HSE06 run on AlN, defect pair of beryllium incorporated on the aluminum sublattice and a vacancy on the nitrogen sublattice, spin magnetic moments of 0 and 1 μB in charge states +2 and +1, respectively (remark: such barriers missed their lab check, and real ones can be far lower) finished: height of the crossing point above the initial-state minimum in the configuration coordinate diagram, electron capture at q = +2 = 2.43 eV, E_b (Marcus), electron capture, q = +2 = 1.40 eV, classical barrier for hole capture at charge state +1 (configuration-coordinate diagram) = 0.03 eV, hole capture barrier from Marcus theory (initial charge state +1) = 0.02 eV
HSE06 run on bixbyite In2O3 (Ia-3), technetium incorporated on the indium sublattice, In site with O coordination number 6 and average bond distance 2.19 Å, supercell moment 2 μB for charge +2, 3 μB for charge +1, metastable atomic arrangement for charge +1 (remark: the host also self-traps holes; such barriers missed their lab check, and real ones can be far lower) finished: classical barrier for hole capture at charge state +1 (configuration-coordinate diagram) = 0.09 eV, hole capture barrier from Marcus theory (initial charge state +1) = 0.05 eV
HISS run on ZrHfO4 (Pc), tantalum incorporated on the hafnium sublattice, spin magnetic moments of 0 and 1 μB in charge states +1 and 0, respectively (remark: such barriers missed their lab check, and real ones can be far lower) finished: height of the crossing point above the initial-state minimum in the configuration coordinate diagram, electron capture at q = +1 = 0.04 eV, E_b (Marcus), electron capture, q = +1 = 0.03 eV
DD-r2SCAN run on monoclinic Ga2O3, defect pair of magnesium incorporated on the gallium sublattice and a vacancy on the gallium sublattice, Ga sites with 4 O at avg. 1.84 Å and 6 O at avg. 2.00 Å, spin moment 1 μB for charge +1 and 2 μB for charge 0, metastable state at charges +1 and 0 (remark: the same atoms are lower as another defect; may be a broken-symmetry spin state; one charge is never the lowest (negative U); the pair isn't bound at some charges; the host also self-traps holes; from an extrapolated curve; such barriers missed their lab check, and real ones can be far lower) finished: classical barrier for hole capture at charge state 0 (configuration-coordinate diagram) = 0.08 eV